Calculated properties

Calculations on a C atom (bonded to 3 H and N; one of 2 alike) of intact adsorbed (3-dimethylaminopropyl)dimethylindium on bare Cu(111) slab (adsorbate coverage of 1.14 per nm²) with r2SCAN+rVV10 (remark: partly dissociated, with a bond stretched by over 18%; at best metastable, as a reacted form is lower) yield a length of the shortest carbon–hydrogen bond of 1.09 Å, a longest C–H bond of 1.10 Å, a bond length d(C-N) of 1.47 Å and a height above the topmost non-hydrogen atom of the adsorbate-free surface of 2.8 Å.
With HSE06, we obtain for a complex of Y incorporated on the Zr sublattice and N incorporated on the O sublattice (YZr–NO) in ordered Hf0.5Zr0.5O2 (Pc) (polar orthorhombic phase, Hf and Zr in alternate (001) planes, charge +1, spin 1/2, on the O site with 2 Hf and 1 Zr at a mean 2.11 Å, about C1 symmetry, nucleus: O with 2 Zr at 2.04 to 2.12 Å and 1 Hf at 2.20 Å, 2.61 Å from the atom with the most spin) a spin-up minus spin-down p occupation in the atom's PAW sphere of 0.022 electrons.
With PBEsol ΔSCF on r2SCAN+rVV10 geometries, we obtain for a C atom (in C2H6N; bonded to 3 H and N; one of 2 alike) of reacted ZrCp(NMe2)3 (split into C9H17FN2Zr (with F from the slab, on F) and C2H6N (on Si)) on F-terminated Si(100)-(2×1) (one F per dimer atom) (adsorbate coverage of 0.85 per nm²) (remark: not checked against measurements; other products may be lower) a C 1s core-level shift (CLS) referenced to C with 3 H and one N as bonded neighbors in an isolated ZrCp(NMe2)3 molecule of 0.15 eV.
Calculations on a complex of O incorporated on the S sublattice and Cl incorporated on the S sublattice (OS–ClS) in molybdenite (molybdenum disulfide) (P63/mmc) (2H polytype, lattice fixed to experiment, defect charge 0, point group Cs) with HSE06 yield a ⟨d(O–Mo)⟩ over 3 Mo neighbors of the defect O of 2.040 Å.
With ωB97M-V/C-PCM//B3LYP-D4, we obtain for Mo–O bond cleavage in MoO2(OH)-OMoO2OH (a cluster model of MoO3) by HF2⁻ in aqueous solution (+1 explicit H₂O, etchant 1 mol/L, metal coordinates the incoming group first) (remark: this method missed its lab check; includes the metal's uptake of water; the metal may hold too few waters; with so few waters the separated reactants lie too high, so the etchant seems too reactive; forms with a further bridge, which can be much lower, were left out) a Gibbs free energy change from the separated reactants to the product complex at 25 °C of -75.4 kJ/mol.
With r2SCAN, we obtain for a Zn atom (bonded to 4 O at 1.97 to 2.01 Å) in amorphous mixed oxide of indium, gallium and zinc in the atomic proportions 3:2:1 (pristine structure from quench run 7) (remark: such values missed their lab check; a learned potential made the glass; the sign means little, as η is near 1) a ⁶⁷Zn C_Q of 16.3 MHz and an EFG tensor asymmetry of 0.95.
Calculations on anatase TiO2 co-doped with 1 Nd on Ti and 1 F on O sites per 16 formula units (most stable of the configurations tested, unstressed P1 structure, axes as in ideal anatase with a ≤ b, single-domain constant-strain values at 0 K) with PBEsol (remark: the same calculation in r2SCAN+rVV10 missed its lab check; the cell is polar, so this may be a frozen ferroelectric's response) yield a minimum eigenvalue of the total (electronic + ionic) dielectric tensor of 30.0, an intermediate principal component of the diagonalized static dielectric tensor of 52.5 and a largest principal static dielectric constant of 67.8.
With DD-r2SCAN, we obtain for a complex of Si incorporated on the Ga sublattice and Li incorporated on the Ga sublattice (SiGa–LiGa) in gallium nitride (GaN) (lowest-energy configuration for each charge state) (remark: not checked against measurements) an Ω_rel for q = +1 with EF at the valence-band maximum of -1.8 Å^3, a defect relaxation volume in charge state +1 at EF = E_CBM of 4.3 Å^3, a change in formation energy per unit tensile biaxial strain in the (001) plane for charge state +1 with the Fermi level at the valence band maximum of -22 meV/%, a strain derivative of the defect formation energy for uniaxial stress along [100] (tensile strain positive), charge state +1, EF at the VBM, minimum over defect orientations of -42 meV/% and a max. dE_f/dε over orientations (uniaxial stress ∥ [100], tensile ε > 0, q = +1, EF = E_VBM) of 16 meV/%.
With r2SCAN, we obtain for an O atom (bonded to 2 Ga; 3.57 Å from the defect) at interstitial H (charge +1; as a hydroxyl; nearest metals Ga at 2.5 Å, In at 2.6 Å, Ga at 2.6 Å, Ga at 2.7 Å and In at 2.8 Å) in amorphous In-Ga oxide (In:Ga = 1:5) (remark: such values missed their lab check; a learned potential made the glass; the sign means little, as η is near 1) a nuclear quadrupole coupling constant C_Q of ¹⁷O of -4.84 MHz and an EFG tensor asymmetry of 0.94.
Calculations on the reaction O-Si(OEt)3* + H2 → O-SiH(OEt)2* + EtOH (co-reactant's ligand exchange; following O-H* + Si(OEt)4 → O-Si(OEt)3* + EtOH; the grafted Si is bonded to one O of the surface) on (101) surface of α-cristobalite SiO2 with 4.9 Q³ silanols per nm² (1.63 nm² supercell) with r2SCAN+rVV10 (remark: charges from the smooth valence density) yield a Bader charge QB (reacting Si, TS) of 3.17 e and a Bader charge QB (reacting O, TS) of -1.33 e.
With LDA, we obtain for perovskite BaZrO3 with 6 Zr replaced by Sn in a supercell of 8 formula units (1 SQS cell, stress = 0) (remark: not checked against measurements) a ΔE vs. 0.25 BaZrO3 (perovskite) + 0.75 BaSnO3 (perovskite) of -61.9 meV per formula unit.
Calculations on a surface Ga atom (bonded to 5 O, and to F of the adsorbate; 1.9 Å below the adsorbate-free surface's top heavy atom; Ga-O 1.88 to 2.07 Å, Ga-adsorbate F 2.14 Å) beside intact adsorbed MoF6 on hydroxyl-terminated beta-Ga2O3 (010) surface carrying 5.8 OH/nm² at terminal sites and 5.8 OH/nm² at bridging sites (adsorbate coverage of 0.73 per nm²) with HSE06 ΔSCF on r2SCAN+rVV10 geometries (remark: its lab check passed, but had no case like this; its calibration, in a metal, may not carry over; at best metastable, as a reacted form is lower; a bond of the surface opens) yield a Ga 2p3/2 binding energy (referenced to the vacuum level of the adsorbate-free surface, calibrated to one measured line) of 1122.76 eV.
With RPBE on r2SCAN geometries, we obtain for Co diffusion by exchange with a vacancy in purple plague (AuAl2) (Fm-3m) (substitutional on the Al site, paired with an Al vacancy, chemical potentials limited by the elemental phases or spontaneous vacancy formation, competing compounds neglected) (remark: the same calculation in r2SCAN missed its lab check; diffusion in real samples may be far faster) a Q with thermal equilibrium vacancies (Au-rich limit) of 1.44 eV and a Q with thermal equilibrium vacancies (Al-rich limit) of 2.06 eV.
With BEEF-vdW on rev-vdW-DF2 geometries, we obtain for an ordered monolayer of the thiol C18H38S (R-SH → RS* + H*, R = octadecyl, H* on a surface anion) on bare tetragonal SrTiO3(001), SrO-ended (remark: this kind of calculation missed its lab check; at one density or more, protons moved, so the layer isn't quite the equation's product) a grafting density σ with the lower energy per molecule (tested at 3.3 and 4.95) of 3.30 molecules/nm².
Calculations on CCCC(CF2)O* → CCCC(CF)O* + F* on Al/Cu-terminated θ-CuAl2(101) with r2SCAN+rVV10//rev-vdW-DF2 (remark: the same calculation in rev-vdW-DF2 missed its lab check; the surface itself rearranges) yield an energy barrier for the surface reaction from the adsorbed initial state of 0.30 eV.
Calculations on an unsupported (112) nanosheet comprising 8 cationic layers of t-ZrO2 (P42/nmc) (H2O adsorbed on both surfaces at 3 per 37 Å² each, indexed to lattice parameters 3.6, 3.6 and 5.2 Å) with one-shot HSE06 on r2SCAN+rVV10 orbitals and geometries (remark: the same calculation in r2SCAN+rVV10 missed its lab check; the bare film is only metastable; it may have no barrier to the lower form; only metastable) yield a reaction energy per H2O taken up by the bare film (negative if exothermic) of -1.342 eV.